Formula; Symmetry; System; Theory; Remark; net magnetization [μ_B/atom]
Mn2NiZnAl4; #47; ε_biax = -4.5% in the (001) plane; DFT-PBE; -; 0.57
Rb3Cr2O2F7; #15; -; DFT (r2SCAN); -; 0.29
CdMnTe2; P4/mmm; -; DFT-PBE; not the ground state; 1.20
zinc manganite; #88; -; DFT (r2SCAN); not the ground state; 1.14
Mo6Fe11C5; #12; -; DFT-PBE; -; 0.26
KLaRu2O6; #123; -; DFT (r2SCAN); doubtful; 0.40
Nb2VO6; #136; -; PBE+U; -; 0.00
CaMgCr4O8; Pmmn; -; DFT (r2SCAN); -; 0.00